Crystal	System	Theory	Remark	ΔE_rxn per molecule (vs uncoated surface + gas, negative if favourable) [eV]	ΔE_rxn per unit area (vs uncoated surface + gas, negative if exothermic) [eV/nm²]	Bare-surface work function Φ_0 [eV]
(111) face of bare platinum	ordered monolayer of the thiol C10H5F17S (R-SH → RS* + ½ H2, R = 1H,1H,2H,2H-perfluorodecyl), molecules packed at 2.5 per nm², 1 to a cell	rev-vdW-DF2	not checked against measurements	-2.34	-5.8	5.99